Computed values

| formula | case | method | remark | s contribution to the local spin moment in the PAW sphere [electrons] | l = 1 projected spin population in the atom's PAW augmentation sphere [electrons] | n_d↑ − n_d↓ in the atom's PAW sphere [electrons] |
|---|---|---|---|---|---|---|
| glassy InGaZnO₄ | In atom (neighbours O at 2.08, 2.10, 2.11, 2.17, 2.24 and 2.31 Å; nearest metal Ga at 3.09 Å; 4.02 Å from the defect) at an O vacancy (charge +1; the missing O was bonded to 2 In and 1 Ga; nearest metals In at 2.1 Å, In at 2.2 Å, Ga at 3.0 Å, In at 3.2 Å and Ga at 3.5 Å) | DFT (r2SCAN) | a learned potential made the glass; it may ionize in a larger cell; this form is never the stable one in HSE06 | 0.004 | 0.002 | 0.001 |